First-principles data

formula & symmetry & system & functional & remark & result & experiment \\
\hline
Sc₂SiGeO₇ & Cm, #8 & - & DFT-PBE & - & theoretical density 3.716 g cm⁻³; avg. NN distance r_NN 1.764 angstrom; a-axis length 6.563 angstrom; unit-cell parameter b 8.690 angstrom; c-axis lattice parameter 4.863 angstrom; β angle of the conventional unit cell 102.8 ° & - \\
PtAsBr & P3m1, #156 & 2D form, 2 layers & DFT-PBEsol & doubtful & electron affinity (EA) 3.90 eV & - \\
Li3Cd & Fm-3m & (110) surface, 7.0 Å film & DFT-PBE & doubtful: it includes the strain energy of another functional's geometry & surface energy 0.62 J m⁻² & - \\
ilmenite-type MgGeO₃ (11-20) & R-3, #148 & 7.4 Å film & DFT (LDA) & - & electron affinity (EA) 4.63 eV & - \\
TiLi & Pm-3m, #221 & - & DFT-PBEsol & - & D(E) averaged from about 0.4 eV below to about 0.4 eV above E_F 1.266 states/eV per atom; spin polarisation of the electronic states near the Fermi level -8.57 %; ω_max(Γ) of the simulation cell 432.9 1/cm; maximum site-projected spin moment 0.198 μB & - \\
rock-salt GeC (001) & Fm-3m, #225 & 15.2 Å film & r²SCAN+D3(BJ) & doubtful: it includes the strain energy of another functional's geometry & surface energy 1.16 J m⁻² & - \\
Zn₄TeSe₃ & P-43m, #215 & - & mBJ & - & calculated largest energy gap near the Fermi level 2.314 eV; calculated ε(lowest unoccupied) − ε(highest occupied) 2.314 eV & - \\
MgIn₂TiN₄ & P-6m2, #187 & cadmium dopant on an indium site, 1 in 8 & MACE-MPA-0 (machine-learned potential) & - & substitution energy 1.08 eV & - \\
ZrTe₅ & Cmcm, #63 & 2D form, 1 layer & PBE+D3(BJ) & - & work function Φ 4.34 eV & - \\
ZrMo₂ & I4₁/amd, #141 & hafnium dopant on a zirconium site, under -0.8% of biaxial strain in the (001) plane, 1 in 8 & PET-MAD-S 1.6 (machine-learned potential) & - & substitution energy -0.10 eV & - \\
Pb₃MgNb₂O₉ & P-3m1, #164 & - & DFT-PBE & - & theoretical density 7.992 g cm⁻³; avg. NN distance r_NN 2.132 angstrom; a-axis length 5.751 angstrom; c-axis lattice parameter 7.078 angstrom; average distance from Pb to its 12 nearest neighbors 2.883 angstrom & Pb3MgNb2O9 (perovskite, Pm-3m): density = 8.12 g/cm³ (theoretical density) \\
GaAl₃O₆ & Pm, #6 & neutral hydrogen at an interstitial site, 30-atom cell, from the pure elements & DFT-PBEsol & - & formation energy 2.71 eV & - \\
ZrMoS₃Te & P3m1, #156 & neutral zirconium antisite on the molybdenum site, 24-atom cell, from the pure elements & PET-OMAD-S (machine-learned potential) & doubtful: it includes the strain energy of another functional's geometry & formation energy -1.68 eV & - \\
CdHg₂Se₃ & P3m1, #156 & neutral vacant mercury site (site 1 of 2), 24-atom cell, from the pure elements & PBE+D4 & doubtful: it includes the strain energy of another functional's geometry & formation energy 1.98 eV & - \\
HfZrSe₄ (11-20) & R-3m, #166 & 7.4 Å film & DFT-r2SCAN & - & work function Φ 4.89 eV & - \\
GaSe & - & 2D form & HSE06+D3(BJ) & - & electron affinity (EA) 3.44 eV & - \\